DFT results

Cd₂ZnSe₃ (space group #36) was studied in r2SCAN, where its shear modulus equals 19 GPa and its Young's modulus equals 50 GPa.